When cubic Ba2HfMnO6 (Fm-3m) is calculated with DFT (PBEsol) (remark: not the ground state; without LO-TO splitting), the top zone-centre optical mode is 756 cm^-1.
We ran PET-OMat-S (machine-learned potential) on tetragonal Ag2GaBS4 (I-4) (remark: without LO-TO splitting) and found that its top zone-centre optical mode is 590 cm^-1.
When orthorhombic LaAgSi2 (Cmcm) is calculated with SevenNet-0 (machine-learned potential) (remark: without LO-TO splitting), the top zone-centre optical mode is 378 cm^-1.
When tetragonal Mo3In (P4/mmm) is calculated with SOGGA (remark: without LO-TO splitting), the top zone-centre optical mode is 274 cm^-1.
We ran r2SCAN meta-GGA on rhombohedral V3Mo2 (R-3m) (-2.25% uniaxial deformation along [0001], cell otherwise fixed) (remark: without LO-TO splitting) and found that its top zone-centre optical mode is 287 cm^-1.
When HfSnSe4 (P2/m) (on the lattice of HfTiSe4) is calculated with vdW-DF2 (remark: without LO-TO splitting), the top zone-centre optical mode is 212 cm^-1.
When rhombohedral NaBiZr2O6 (R3) is calculated with SevenNet-0 (machine-learned potential) (remark: without LO-TO splitting), the top zone-centre optical mode is 733 cm^-1.
When VNbAs2P2 (Cm) is calculated with r2SCAN meta-GGA (remark: without LO-TO splitting), the top zone-centre optical mode is 370 cm^-1.
When MgFeF6 (R-3) (+1.6% biaxial strain in the (0001) plane) is calculated with r2SCAN meta-GGA (remark: without LO-TO splitting), the top zone-centre optical mode is 617 cm^-1.
When tetragonal LaPdMnGe2 (I-4m2) is calculated with r2SCAN meta-GGA (remark: without LO-TO splitting), the top zone-centre optical mode is 224 cm^-1.
We ran r2SCAN meta-GGA on rhombohedral CsLuO2 (R-3m) (remark: without LO-TO splitting) and found that its top zone-centre optical mode is 482 cm^-1.
When tetragonal NaBaSF (P4/nmm) (uniaxially strained by +1.2% along [001]) is calculated with r2SCAN meta-GGA (remark: without LO-TO splitting), the top zone-centre optical mode is 321 cm^-1.
We ran HISS on cubic CoIn (Pm-3m) (remark: doubtful; without LO-TO splitting) and found that its top zone-centre optical mode is 150 cm^-1.
When NbAl (Fd-3m) is calculated with r2SCAN meta-GGA (remark: without LO-TO splitting), the top zone-centre optical mode is 311 cm^-1.
We ran DFT (PBEsol) on ZrNb2Pt (P42/mmc) (remark: without LO-TO splitting) and found that its top zone-centre optical mode is 292 cm^-1.
We ran r2SCAN meta-GGA on monoclinic Sr2SnO4 (P2_1/m) (at 4 GPa) (remark: without LO-TO splitting) and found that its top zone-centre optical mode is 732 cm^-1.